First-principles data

| Crystal | Space group | Case | Theory | Remark | Result |
|---|---|---|---|---|---|
| CuDy3GeS7 | P63, no. 173 | - | r2SCAN meta-GGA | - | maximum TSM electromechanical coupling k² 28.1 %; maximum effective transverse piezoelectric coefficient e_31,f 1.90 C/m²; energy-harvesting figure of merit FOM_max 17.9 GPa |
| WZn2MgN4 | I-42m, no. 121 | - | HSE06 hybrid DFT | - | optical permittivity ε_opt 5.48; refractive index n 2.34; n_max − n_min 0.129; normal-incidence reflectance below the band gap 0.161; electronic polarizability 14.2 Å³ per formula unit |
| HfInMnS3 | Cmcm, no. 63 | at 300 kelvin | r2SCAN meta-GGA | metallic, and in good metals electrons carry most of the heat; the lattice part leaves out scattering by electrons, so may be too high | lattice thermal conductivity κ_L 0.81 W m⁻¹ K⁻¹; κ_lat without phonon-isotope scattering 0.82 W m⁻¹ K⁻¹; lattice thermal conductivity of a polycrystal with 100 nm grains 0.71 W m⁻¹ K⁻¹; lattice contribution to the thermal diffusivity 0.44 mm²/s; ρc_v 1.84 MJ/(m³ K); heat-capacity-weighted mean anharmonic linewidth relative to frequency (%) 7.3 |
| CrGaTeO6 | P42nm, no. 102 | - | r2SCAN+U and HSE06 | - | highest infrared-active longitudinal optical mode frequency 799 1/cm |